First-principles data

Mn11 Pd21 (100) (No. 123), Mn2Pd6-terminated, with Mn4Pd4 beneath and, on the other side, Mn4Pd4-terminated, with MnPd7 beneath | DFT (r2SCAN) | average surface energy: 1.67 J/m^2 | mean tensile surface stress averaged over in-plane directions: 1.5 N/m
Mo1 W3 (011) (No. 71), Mo-terminated, with W beneath and, on the other side, W-terminated, with W and W beneath | DFT (r2SCAN) | average surface energy: 3.83 J/m^2 | mean tensile surface stress averaged over in-plane directions: 3.5 N/m
Al2 In1 Pd3 Y3 (011) (No. 38), terminated by a half layer of In, with YAl beneath and, on the other side, terminated by a half layer of In, with Pd beneath | DFT (r2SCAN) | average surface energy: 1.33 J/m^2 | mean tensile surface stress averaged over in-plane directions: 0.9 N/m
Ga1 In3 Sb4 (210) (No. 215), Sb-terminated, with 2 In beneath and, on the other side, Sb-terminated, with InGa beneath | r2SCAN+rVV10 | average surface energy: 0.69 J/m^2 | mean tensile surface stress averaged over in-plane directions: 1.1 N/m
C36 HfZn2 (10-11), HfZn2-terminated, with Zn beneath and, on the other side, Zn-terminated, with Hf beneath | DFT (r2SCAN) | average surface energy: 1.76 J/m^2 | mean tensile surface stress averaged over in-plane directions: 1.6 N/m
Gd3Y13O24 (C2), (001) surface, ending in YO3 over 2 Y and, on the other side, ending in O over YO | DFT (r2SCAN) | average surface energy: 1.34 J/m^2 | filled surface-state level above E_v: 0.31 eV | energy of the lowest unoccupied surface state below the CBM: 0.67 eV | mean tensile surface stress averaged over in-plane directions: 0.2 N/m
Ni1 O6 Sn1 Te1 (0001) (No. 163), Sn-terminated, with 3 O beneath and, on the other side, terminated by 3 O, with NiTe beneath | r2SCAN+U | average surface energy: 1.60 J/m^2 | filled surface-state level above E_v: 0.38 eV | mean tensile surface stress averaged over in-plane directions: 0.8 N/m
Ti2InN (P63/mmc), (10-11) surface, ending in N over In and, on the other side, ending in In over Ti | DFT (r2SCAN) | average surface energy: 1.71 J/m^2 | mean tensile surface stress averaged over in-plane directions: 1.4 N/m
Ge1 O16 Sn7 (110) (No. 71), terminated by 4 O, with Sn3Ge beneath and, on the other side, terminated by 4 O, with 4 Sn beneath | DFT (r2SCAN) | average surface energy: 1.38 J/m^2 | mean tensile surface stress averaged over in-plane directions: 2.0 N/m
B2 Co1 Mg2 Rh5 (210) (No. 127), Mg-terminated, with Mg and CoRh3 beneath and, on the other side, Rh2B2-terminated, with Rh beneath | DFT (r2SCAN) | average surface energy: 2.11 J/m^2 | mean tensile surface stress averaged over in-plane directions: 1.3 N/m
NbO2F (Cc), (11-1) surface, ending in half a plane of OF over NbO2 and, on the other side, ending in half a plane of OF over OF and Nb | DFT (r2SCAN) | average surface energy: 0.63 J/m^2 | mean tensile surface stress averaged over in-plane directions: -0.1 N/m
Ba6 Fe8 S15 (101) (No. 87), Fe-terminated, with 3 S beneath and, on the other side, S-terminated, with BaFeS2 beneath | DFT (r2SCAN) | average surface energy: 0.53 J/m^2 | mean tensile surface stress averaged over in-plane directions: 0.3 N/m
TiVP (Pnma), (100) surface, ending in Ti over Ti and, on the other side, ending in V over 2 P | DFT (r2SCAN) | average surface energy: 2.84 J/m^2 | mean tensile surface stress averaged over in-plane directions: 1.6 N/m
Ta3Ru5B2 (P4/mbm), (210) surface, ending in Ru2B2 over Ru and, on the other side, ending in Ta over Ta and TaRu3 | DFT (r2SCAN) | average surface energy: 3.25 J/m^2 | mean tensile surface stress averaged over in-plane directions: 2.1 N/m
La1 P1 Pd2 Sb1 (001) (No. 129), terminated by a half layer of Sb, with La beneath and, on the other side, terminated by a half layer of Sb, with 2 Pd beneath | DFT (r2SCAN) | average surface energy: 1.22 J/m^2 | mean tensile surface stress averaged over in-plane directions: 0.6 N/m
Pd2 Se2 Y7 (010) (No. 44), Y-terminated, with Y and Y beneath and, on the other side, YSe2-terminated, with Y beneath | DFT (r2SCAN) | average surface energy: 0.85 J/m^2 | mean tensile surface stress averaged over in-plane directions: 0.7 N/m
Al1 C2 Ga1 Mn4 (0001) (No. 187), Ga-terminated, with Mn beneath and, on the other side, Mn-terminated, with C, Mn and Al beneath | DFT (r2SCAN) | average surface energy: 1.91 J/m^2 | mean tensile surface stress averaged over in-plane directions: 0.6 N/m
Al1 Cu2 Ga1 Se4 (101) (No. 82), Cu-terminated, with Se, Cu, Se and Ga beneath and, on the other side, Se-terminated, with Al, Se and Ga beneath | DFT (r2SCAN) | average surface energy: 0.50 J/m^2 | mean tensile surface stress averaged over in-plane directions: 0.0 N/m
Ni1 Rh3 V2 (110) (No. 65), Ni-terminated, with Rh beneath and, on the other side, Rh-terminated, with V, Rh and V beneath | DFT (r2SCAN) | average surface energy: 2.78 J/m^2 | mean tensile surface stress averaged over in-plane directions: 2.6 N/m
Mg4 Pd1 Rh1 (001) (No. 123), Mg-terminated, with Rh beneath and, on the other side, Mg-terminated, with Pd beneath | DFT (r2SCAN) | average surface energy: 0.60 J/m^2 | mean tensile surface stress averaged over in-plane directions: 0.7 N/m
Sc5Ag4Zn (P4/mmm), (001) surface, ending in Ag over Sc, Ag, Sc, Ag, Sc and Zn and, on the other side, ending in Sc over Ag, Sc and Zn | DFT (r2SCAN) | average surface energy: 1.46 J/m^2 | mean tensile surface stress averaged over in-plane directions: 1.3 N/m
Ag2 Be1 Si1 Te4 (001) (No. 82), terminated by a half layer of AgBe, with 2 Te beneath | r2SCAN+rVV10 | average surface energy: 0.57 J/m^2 | filled surface-state level above E_v: 0.20 eV | mean tensile surface stress averaged over in-plane directions: 0.1 N/m
Ba1 Bi2 Zn1 (001) (No. 139), terminated by a half layer of Ba, with Bi beneath and, on the other side, terminated by a half layer of Ba, with 2 Bi beneath | r2SCAN+rVV10 | average surface energy: 0.73 J/m^2 | mean tensile surface stress averaged over in-plane directions: 0.1 N/m
N1 Re2 (10-11) (No. 194), Re-terminated, with Re beneath and, on the other side, Re-terminated, with N beneath | DFT (r2SCAN) | average surface energy: 2.94 J/m^2 | mean tensile surface stress averaged over in-plane directions: 4.4 N/m